DFT results

RPBE on rescaled r²SCAN geometries predicts that the N interstitial (N_i) in Au [#225] (N2 partial pressure of 1 bar, provided no compound precipitates) (remark: the same calculation in r2SCAN missed its lab check on heats of solution) has a log₁₀ solubility of N (N/host atomic ratio) at 100 °C of -59.0, a log₁₀ solubility of N (N/host atomic ratio) at 400 °C of -34.5 and a log₁₀ solubility of N (N/host atomic ratio) at 800 °C of -23.1.